We ran PBEsol on the band of the Si-H stretch of SiH bonded to three Si (4 modes per cell) on OH/H-terminated Si(100)-(2×1) (one of each per dimer, all OH on the same side of the dimer row) (1.2 nm² supercell) (remark: not checked against measurements) and found that its per-cell infrared absorption intensity for light polarized normal to the surface is 57 km/mol. We ran rev-vdW-DF2 on the band of the antisymmetric C-H stretch of CH3 bonded to Si (6 modes per cell) at the reacting site after the step N-H* + SiMe3(NMe2) → N-SiMe3* + HNMe2 on α-cristobalite SiO$_{2}$(101) surface with 4.9 NH$_{2}$/nm² (1.6 nm² supercell) (remark: not checked against measurements; one of several forms of this termination; the product may have lower forms) and found that its per-cell infrared absorption intensity for light polarized normal to the surface is 21 km/mol.